Simulation summary

orthorhombic Na$_{2}$NiO$_{2}$ (No. 36), no spin by r2SCAN+rVV10 -> calculated density 3.95 g/cm3, E$_{coh}$ 3.98 eV per atom
monoclinic K$_{3}$GdAs$_{2}$S$_{8}$ (No. 15) by r2SCAN+rVV10 -> calculated density 3.01 g/cm3, decomposition energy ΔE$_{d}$ (compound minus competing phases) -5 meV per atom, E$_{coh}$ 3.78 eV per atom
hexagonal BaNiAs (No. 194) by PBEsol -> calculated density 6.52 g/cm3, N(E$_{F}$) 0.89 per eV per atom
HfZrI6 (P-62m) by r2SCAN+rVV10 -> calculated density 5.64 g/cm3, decomposition energy ΔE$_{d}$ (compound minus competing phases) -1 meV per atom, E$_{coh}$ 3.73 eV per atom
orthorhombic Ba$_{2}$BiF (No. 62) by r2SCAN -> calculated density 5.87 g/cm3, decomposition energy ΔE$_{d}$ (compound minus competing phases) 81 meV per atom, E$_{coh}$ 4.05 eV per atom
AgCuS (Cmcm) by r2SCAN+rVV10 -> calculated density 6.35 g/cm3, decomposition energy ΔE$_{d}$ (compound minus competing phases) 30 meV per atom, E$_{coh}$ 3.62 eV per atom [experimental value: density = 6.26 g/cm³ (stromeyerite)]
monoclinic K$_{2}$WO$_{3}$S (No. 12) by r2SCAN -> calculated density 3.95 g/cm3, decomposition energy ΔE$_{d}$ (compound minus competing phases) -11 meV per atom, E$_{coh}$ 5.10 eV per atom
cubic MgAg$_{2}$Sn (No. 225) by r2SCAN -> calculated density 7.65 g/cm3, decomposition energy ΔE$_{d}$ (compound minus competing phases) 90 meV per atom, E$_{coh}$ 2.71 eV per atom, N(E$_{F}$) 0.31 per eV per atom
hexagonal La$_{5}$CAs$_{3}$ (No. 193) by r2SCAN -> calculated density 6.53 g/cm3, decomposition energy ΔE$_{d}$ (compound minus competing phases) 75 meV per atom, E$_{coh}$ 5.21 eV per atom, N(E$_{F}$) 0.63 per eV per atom
SrCo3B2 (P6/mmm) by r2SCAN -> calculated density 7.12 g/cm3, E$_{coh}$ 4.78 eV per atom, N(E$_{F}$) 0.33 per eV per atom
monoclinic Na$_{5}$Mg$_{3}$Mn$_{2}$Se$_{10}$ (No. 12) by r2SCAN -> calculated density 4.15 g/cm3, decomposition energy ΔE$_{d}$ (compound minus competing phases) 34 meV per atom, E$_{coh}$ 3.22 eV per atom, N(E$_{F}$) 0.29 per eV per atom
hexagonal Ti$_{3}$V$_{3}$BP$_{2}$ (No. 189) by r2SCAN -> calculated density 5.28 g/cm3, decomposition energy ΔE$_{d}$ (compound minus competing phases) 55 meV per atom, E$_{coh}$ 5.52 eV per atom, N(E$_{F}$) 0.58 per eV per atom
hexagonal CsAsTeO$_{6}$ (No. 182) by r2SCAN -> calculated density 4.76 g/cm3, decomposition energy ΔE$_{d}$ (compound minus competing phases) -40 meV per atom, E$_{coh}$ 3.94 eV per atom
orthorhombic Cs$_{2}$Fe$_{2}$O$_{3}$Se (No. 30) by r2SCAN -> calculated density 4.65 g/cm3, decomposition energy ΔE$_{d}$ (compound minus competing phases) 12 meV per atom, E$_{coh}$ 4.29 eV per atom
monoclinic Sr$_{4}$MgCrO$_{4}$(CO$_{3}$)$_{2}$ (No. 5) by r2SCAN+U+rVV10 -> calculated density 4.44 g/cm3, decomposition energy ΔE$_{d}$ (compound minus competing phases) 70 meV per atom
AgAl3S5 (P1) by r2SCAN+rVV10 -> calculated density 3.07 g/cm3, decomposition energy ΔE$_{d}$ (compound minus competing phases) 20 meV per atom, E$_{coh}$ 4.39 eV per atom